DFT results

## tetragonal Ag2 Sn1 Y2 (space group P4/mbm), (100) surface, 7.6 Å slab
r2SCAN meta-GGA results
surface energy γ: 1.07 J/m2

## orthorhombic Ag1 Br1 Cl2 I1 Li1 Tl2 (space group Pmm2)
HSE06 hybrid DFT results
average I nearest-neighbor distance: 3.007 angstrom